First-principles data

[PET-OMat-S (machine-learned potential)] Cd4Se2STe (space group P1), P1 order with 60% unlike pairs: configurational energy (Cm ordering taken as zero) = -2.938 meV per atom
[HSE06+D3] Si₂SSe₃ (space group C2/m), C2/m order with 0% unlike pairs: configurational energy (Cm ordering taken as zero) = 0.440 meV per atom
[r2SCAN+D3(BJ)-ATM] Cs₂CdSnTeSe₃ (space group Cmc2₁) (remark: doubtful: it includes the strain energy of another functional's geometry): configurational energy (Cm ordering taken as zero) = -4.679 meV per atom
[PET-OMat-S (machine-learned potential)] CoRuCu10 (space group Pm): configurational energy (Cm ordering taken as zero) = -0.596 meV per atom
[GGA-PBEsol] Ag2CdSiS3Te (space group Pc): configurational energy (Cm ordering taken as zero) = 1.254 meV per atom
[HSE] Ba₂Sr₂SnS₅ (space group P1), P1 order with 56% unlike pairs (remark: doubtful: it includes the strain energy of another functional's geometry): configurational energy (Cm ordering taken as zero) = -14.83 meV per atom
[WC] BaAg₂SiS₃Se (space group Cmc2₁) (remark: doubtful: it includes the strain energy of another functional's geometry): configurational energy (Cm ordering taken as zero) = -0.606 meV per atom
[MACE-MPA-0 (machine-learned potential)] In₂AlGa₃Se₆ (space group P1̄), P-1 order with 20% unlike pairs (remark: doubtful: it includes the strain energy of another functional's geometry): configurational energy (Cm ordering taken as zero) = 3.004 meV per atom
[r2SCAN+rVV10] Co₂NiIr₂Al₅ (space group P1), P1 order (remark: doubtful: it includes the strain energy of another functional's geometry): configurational energy (Cm ordering taken as zero) = 15.44 meV per atom
[r2SCAN+SOC] Sn₂GeTeSe₃ (space group P1), P1 order with 46% unlike pairs (remark: doubtful: it includes the strain energy of another functional's geometry): configurational energy (Cm ordering taken as zero) = -10.17 meV per atom
[r2SCAN-L] PtPdSe₃S (space group P1̄), P-1 order with 42% unlike pairs (remark: doubtful: it includes the strain energy of another functional's geometry): configurational energy (Cm ordering taken as zero) = 1.512 meV per atom
[PET-MAD-S 1.6 (machine-learned potential)] Pd₂Au₅AgHg (space group P1̄), P-1 order with 0% unlike pairs: configurational energy (Cm ordering taken as zero) = -1.309 meV per atom
[HSE] Co₂PdPtNi₅ (space group P1̄), P-1 order with 0% unlike pairs (remark: doubtful: it includes the strain energy of another functional's geometry): configurational energy (Cm ordering taken as zero) = -4.117 meV per atom
[PBEsol+D3(BJ)] In₂AsP (space group Cm) (remark: doubtful: it includes the strain energy of another functional's geometry): configurational energy (Cm ordering taken as zero) = 1.250 meV per atom
[HSE] PbTaNbO6 (space group P-1), P-1 order with 33% unlike pairs: configurational energy (Cm ordering taken as zero) = -0.093 meV per atom
[DFT-LDA] Al₂Ga₂N₂PAs (space group Amm2), Amm2 order with 50% unlike pairs (remark: doubtful: it includes the strain energy of another functional's geometry): configurational energy (Cm ordering taken as zero) = 1.007 meV per atom
[r2SCAN+D3(BJ)] Si2S3Se (space group P-1), P-1 order with 0% unlike pairs: configurational energy (Cm ordering taken as zero) = -1.797 meV per atom
[HSE] Li2HgSiSe3Te (space group Cc) (remark: doubtful: it includes the strain energy of another functional's geometry): configurational energy (Cm ordering taken as zero) = -3.571 meV per atom
[B1WC] BiSbS₄ (space group P1̄) (remark: doubtful: it includes the strain energy of another functional's geometry): configurational energy (Cm ordering taken as zero) = 3.164 meV per atom
[GGA-PBEsol] Cu₂CdSnSe₃Te (space group Amm2): configurational energy (Cm ordering taken as zero) = 5.840 meV per atom
[r2SCAN-L] AlIn₃Se₄ (space group P1), P1 order with 50% unlike pairs (remark: doubtful: it includes the strain energy of another functional's geometry): configurational energy (Cm ordering taken as zero) = -9.950 meV per atom
[vdW-DF2] Ag₂CdGeS₃Te (space group Pm) (remark: doubtful: it includes the strain energy of another functional's geometry): configurational energy (Cm ordering taken as zero) = -1.704 meV per atom
[EAM (force field)] Pt₁₀NiPd (space group C2/m) (remark: doubtful: the cells may differ in a second way, such as a distortion that only some of them made, so their differences needn't come from the stated change): configurational energy (Cm ordering taken as zero) = 41.08 meV per atom
[DFT-LDA] InGaAl₂N₃P (space group Imm2) (remark: doubtful: it includes the strain energy of another functional's geometry): configurational energy (Cm ordering taken as zero) = 6.673 meV per atom